First-principles data

Li2GeS3 [Cc], +1.12% shear strain between [001] and [010]; PBE+D3(BJ) (remark: doubtful: it includes the strain energy of another functional's geometry); E(ε) − E(0) 0.184 meV per atom
AlRu₅Ta₂Ti₂ [Amm2], [001] axis strained uniaxially by -1%; DFT-r2SCAN; E(ε) − E(0) 1.488 meV per atom; σ_uniaxial (tensile > 0) -3.013 GPa
MgO [Fm-3m], -1.5% biaxial strain in the (111) plane; CHGNet 0.3.0 (machine-learned potential); E(ε) − E(0) 3.510 meV per atom; average in-plane stress (tensile positive) -4.162 GPa
GeSi₂O₆ [C222], +2% [001] uniaxial strain, lateral dimensions fixed; rigid-ion Morse (force field); E(ε) − E(0) 3.298 meV per atom; σ_uniaxial (tensile > 0) 3.539 GPa
MoKS₂ [P1̄], +2% [100] uniaxial strain, lateral dimensions fixed; DFT-PBEsol; E(ε) − E(0) 3.232 meV per atom; σ_uniaxial (tensile > 0) 3.042 GPa
GaBNSb [P3m1], sheared by +5.4% between the [112̄0] and [11̄00] axes; DFT-PBEsol (remark: doubtful); E(ε) − E(0) 9.720 meV per atom
Al₂ScN₃ [P3m1], biaxially strained by +2% in the (0001) plane, cell otherwise fixed; AM05; E(ε) − E(0) 11.91 meV per atom; average in-plane stress (tensile positive) 7.651 GPa
B11 AgTi [P4/nmm], (001) in-plane biaxial strain of +1.5%; PET-OMAD-S (machine-learned potential); E(ε) − E(0) 2.690 meV per atom; average in-plane stress (tensile positive) 1.527 GPa
Hg₃Cd₃S₅Se [P3m1], (0001) in-plane biaxial strain of -2%; PET-OMAD-S (machine-learned potential); E(ε) − E(0) 5.811 meV per atom; average in-plane stress (tensile positive) -1.827 GPa
In₄PAs₃ [R3m], (0001) in-plane biaxial strain of +1.5%; PBE+D3(BJ); E(ε) − E(0) 4.634 meV per atom; average in-plane stress (tensile positive) 1.647 GPa
In₂PSb [P3m1], biaxially strained by +1% in the (0001) plane, cell otherwise fixed; MACE-MPA-0 (machine-learned potential); E(ε) − E(0) 2.217 meV per atom; average in-plane stress (tensile positive) 1.115 GPa
AlIn₂AsSb₂ [Pm], (010) in-plane biaxial strain of +0.5%; CHGNet 0.3.0 (machine-learned potential); E(ε) − E(0) 0.175 meV per atom; average in-plane stress (tensile positive) 0.134 GPa
GeSi₇ [R3], (0001) in-plane biaxial strain of -1.5%; DFT-PBEsol; E(ε) − E(0) 4.863 meV per atom; average in-plane stress (tensile positive) -2.850 GPa
MnSiN2 [Pna21], +1.5% shear strain between [100] and [001]; MACE-MPA-0 (machine-learned potential); E(ε) − E(0) 0.377 meV per atom; shear stress component 0.729 GPa
LuYCl₆ [C2], +1% [100] uniaxial strain, lateral dimensions fixed; PBE+D3(BJ); E(ε) − E(0) 0.267 meV per atom; σ_uniaxial (tensile > 0) 0.289 GPa
ZrS2 [Pca21], +1.5% uniaxial strain along [100]; PET-OMAD-S (machine-learned potential); E(ε) − E(0) 1.772 meV per atom; σ_uniaxial (tensile > 0) 1.965 GPa
Mo3InSe3 [P63/m], +3% uniaxial strain along [11-20]; DFT-PBE; E(ε) − E(0) 1.083 meV per atom; σ_uniaxial (tensile > 0) 0.528 GPa
BiInSb2Te6, sheet, -1.2% biaxial strain in its plane; DFT-PBEsol; E(ε) − E(0) 2.481 meV per atom; average in-plane stress σ_2D (+ tensile, − compressive) -0.927 N/m
CoFeB₂ [Amm2], +2% [100] uniaxial strain, lateral dimensions fixed; SevenNet-0 (machine-learned potential); E(ε) − E(0) 4.503 meV per atom; σ_uniaxial (tensile > 0) 9.219 GPa
FeScGe [P6̄2m], biaxially strained by +1% in the (101̄0) plane, cell otherwise fixed; PET-OMat-S (machine-learned potential); E(ε) − E(0) 2.253 meV per atom; average in-plane stress (tensile positive) 2.264 GPa
Pt₄MoW₆Nb [Pm], (010) in-plane biaxial strain of +1%; SevenNet-l3i5 (machine-learned potential); E(ε) − E(0) 3.461 meV per atom; average in-plane stress (tensile positive) 3.354 GPa
beta-silicon nitride, (0001) in-plane biaxial strain of +1.6%; GFN1-xTB (tight binding); E(ε) − E(0) 7.341 meV per atom; average in-plane stress (tensile positive) 6.365 GPa
Mg2STe [P3m1], +2.4% biaxial strain in the (11-20) plane; DFT-PBE; E(ε) − E(0) 6.688 meV per atom; average in-plane stress (tensile positive) 1.609 GPa
Au5Ag6In3 [P3m1], -0.75% biaxial strain in the (0001) plane; PET-OMat-S (machine-learned potential); E(ε) − E(0) 0.482 meV per atom; average in-plane stress (tensile positive) -0.585 GPa